Calculated properties

Task: estimate the HSE06 (CP2K, on relaxed structures, test path: True) result for O migrating along Ge-CH₂-Si⁴⁺ (Ge substituting for Si⁴⁺ and CH₂ for O) in amorphous SiO₂ containing an oxygen vacancy (across 43, Si-O-Si bond angle 158°).
Answer: site energy difference (final site minus initial site) -0.767 eV and migration barrier 2.32 eV

Q: What does PET-MAD (a learned potential) give for the O–Si⁴⁺–O hop of B around site 63 (∠Si–O–Si = 127° and 147°) in a-SiO₂ with one VO?
A: The site energy difference (final site minus initial site) is -1.31 eV and the migration barrier is 1.38 eV.

Q: What does PET-MAD (a learned potential) give for the O–Si⁴⁺–O hop of C around site 6 (∠Si–O–Si = 118° and 123°) in a-SiO₂ with one VO at strain ε = +0.2%?
A: The site energy difference (final site minus initial site) is -1.20 eV and the migration barrier is 1.55 eV.

Q: What does PET-MAD (a learned potential) give for N hopping along Ge(for Si¹⁺)-B(for O)-Ge(for Si³⁺) at a Si(001)/SiO2 interface, model B (across 31: Si-O-Si 167°) at +10.0% strain?
A: The site energy difference (final site minus initial site) is -0.596 eV and the migration barrier is 1.84 eV.

Task: estimate the PET-MAD (a learned potential, repeats: 2x2x1) result for the O–Si⁴⁺–N migration path for lithium in a-SiO₂ (N in place of one O, sample E, site 20, θ(Si–O–Si) = 120° and 127°).
Answer: site energy difference (final site minus initial site) -0.497 eV and migration barrier 1.40 eV

Task: estimate the PET-MAD (a learned potential) result for the O–Si⁴⁺–O hop of P around site 113 (∠Si–O–Si = 148° and 147°) in a-SiO₂ with one VO.
Answer: site energy difference (final site minus initial site) -0.442 eV and migration barrier 1.14 eV

Q: What does PET-MAD (a learned potential) give for Pd migration along Si⁴⁺-O-Si⁴⁺ in amorphous SiO₂ (model A, across site 5, Si-O-Si angle 125°)?
A: The site energy difference (final site minus initial site) is 0.484 eV and the migration barrier is 0.484 eV.

Task: estimate the hybrid DFT (HSE06) result for O migration along the Si⁰–Si²⁺–CH₂ path (CH₂ substituting for O) at the Si(001)/SiO₂ interface (model A, entry 12, Si–Si bond length 2.33 Å, Si–O–Si bond angle 138°).
Answer: site energy difference (final site minus initial site) 1.25 eV and migration barrier 3.53 eV